Simulation summary

compound  space group  system  method  remark  result
A-La2O3  -  strontium on the lanthanum site neighboring nitrogen on the oxygen site, charge +3, spin 1/2, on the O site with 4 La at a mean 2.39 Å, about C1 symmetry, nucleus: La with 6 O at 2.36 to 2.60 Å and 1 N at 2.68 Å, 2.68 Å from the atom with the most spin, mean of 2 alike  DD-PBE0 on HSE06 geometries  -  Voronoi spin population of the atom 0.002 electrons
4H-CSi  -  scandium on the silicon site neighboring beryllium on the silicon site, 4H polytype, charge -2, spin 1/2, on the hexagonal site of Si and the quasi-cubic site of Si, about Cs symmetry, nucleus: Si with 4 C at 1.86 to 1.89 Å, 4.5 Å from the atom with the most spin, mean of 2 alike  DD-PBE0 on HSE06 geometries  -  Voronoi spin population of the atom 0.008 electrons
monoclinic HfO2  -  tungsten on the hafnium site neighboring strontium on the hafnium site, charge -2, spin 1, about C1 symmetry, nucleus: W with 7 O at 1.95 to 2.24 Å, part of the defect and with the most spin  r²SCAN on HSE06 geometries  -  Voronoi spin population of the atom 1.437 electrons
Si-I  -  interstitial chromium neighboring a substitutional indium atom, charge +1, spin 2, about Cs symmetry, nucleus: Si with 4 Si at 2.32 to 2.36 Å, 4.84 Å from the atom with the most spin, mean of 2 alike  HSE06  -  Voronoi spin population of the atom 0.005 electrons; s-orbital spin population in the atom's PAW sphere 0.002 electrons; PAW-sphere p spin population of the atom -0.002 electrons; integrated d spin density inside the atomic PAW sphere 0.001 electrons
baddeleyite (O2Zr)  -  iridium on the zirconium site, charge +1, spin 1, about C1 symmetry, nucleus: Zr with 7 O at 2.04 to 2.39 Å, 3.37 Å from the atom with the most spin  DD-PBE0 on HSE06 geometries  the ground state is unsure  Voronoi spin population of the atom 0.003 electrons
cubic O3Y2  Ia-3, #206  vacant yttrium site neighboring fluorine on the oxygen site, charge -1, spin 1/2, on the Y site with 6 O at a mean 2.28 Å, about C1 symmetry, nucleus: F with 3 Y at 2.26 to 2.41 Å, part of the defect, 5.05 Å from the atom with the most spin  HSE06  this charge is never the stable one  Voronoi spin population of the atom 0.000 electrons
wurtzite AlN  -  scandium on the aluminum site neighboring hafnium on the aluminum site, charge 0, spin 1/2, about C1 symmetry, nucleus: Sc with 4 N at 2.05 to 2.11 Å, part of the defect and with the most spin  DD-PBE0 on HSE06 geometries  -  Voronoi spin population of the atom 0.306 electrons
hafnium zirconium oxide HfZrO4  Pc, #7  carbon on the oxygen site neighboring carbon on the oxygen site, polar orthorhombic phase, Hf and Zr in alternate (001) planes, charge -1, spin 1/2, on the O site with 2 Hf and 2 Zr at a mean 2.19 Å and the O site with 2 Hf and 2 Zr at a mean 2.19 Å, about C1 symmetry, nucleus: Hf with 6 O at 2.04 to 2.28 Å and 1 C at 2.48 Å, 3.55 Å from the atom with the most spin, mean of 2 alike  HSE06  this charge is never the stable one  Voronoi spin population of the atom 0.066 electrons; s-orbital spin population in the atom's PAW sphere 0.002 electrons; PAW-sphere p spin population of the atom 0.003 electrons; integrated d spin density inside the atomic PAW sphere 0.051 electrons
HfO4Si  I41/amd, #141  silicon on the hafnium site neighboring fluorine on the oxygen site, charge 0, spin 1/2, about C1 symmetry, nucleus: Hf with 8 O at 2.05 to 2.30 Å, 3.17 Å from the atom with the most spin  HSE06  -  Voronoi spin population of the atom 0.000 electrons; integrated d spin density inside the atomic PAW sphere -0.001 electrons